* monoclinic hafnium oxide, Cu at the Hf position, total magnetization (μB): 1 for q = 0, 2 for q = -1, metastable minimum for q = 0: DFT-r2SCAN (remark: the same atoms are lower as another defect; may be a broken-symmetry spin state; the spin is unsure; the host also self-traps holes; from an extrapolated curve; such barriers missed their lab check, and real ones can be far lower) classical hole trapping barrier from configuration-coordinate potential energy curves, defect charge -1 before capture 0.12 eV, Marcus barrier height for hole trapping at the defect with charge -1 0.15 eV